Simulation summary

r²SCAN predicts that Pb<sub>2</sub>OsO<sub>5</sub>(OH) [Cm] has an E<sub>f</sub> of -1.2 eV per atom.

r²SCAN gives MgZr<sub>2</sub>Al [P4/mmm] an E<sub>f</sub> of -0.2 eV per atom.

r2SCAN+U+rVV10 predicts that Rb<sub>2</sub>CuBr<sub>2</sub>Cl<sub>2</sub> [Cmce] has an E<sub>f</sub> of -1.5 eV per atom.

r²SCAN gives Hf8C2N3 [C2/m] an E<sub>f</sub> of -1.2 eV per atom.

r2SCAN+rVV10 gives Cs<sub>4</sub>NpO<sub>5</sub> [I4/m] an E<sub>f</sub> of -2.4 eV per atom.

r2SCAN+rVV10 predicts that P<sub>2</sub>N<sub>7</sub>H<sub>12</sub>Br [P-1] has an E<sub>f</sub> of -0.5 eV per atom.

r²SCAN predicts that Ta3Sb [Pm-3n] has an E<sub>f</sub> of -0.2 eV per atom.

r2SCAN+rVV10 predicts that Na₃La₃UTe₈ [R3̄m, rhombohedral] has an E<sub>f</sub> of -1.5 eV per atom.

r²SCAN gives TaCoNiRu [Pmmm] an E<sub>f</sub> of -0.3 eV per atom.

r²SCAN predicts that HfRuIr<sub>6</sub> [P4/mmm] has an E<sub>f</sub> of -0.4 eV per atom.

r²SCAN gives SrCa<sub>3</sub>Si<sub>2</sub> [Pmc2<sub>1</sub>] an E<sub>f</sub> of -0.5 eV per atom.

r²SCAN gives NaZnHf<sub>2</sub>F<sub>11</sub> [C2/m] an E<sub>f</sub> of -3.7 eV per atom.